Calculated properties

crystal  space group  functional  calculated electronic band gap [eV]
SnPbSTe  R3m, #160  revTPSS  0.27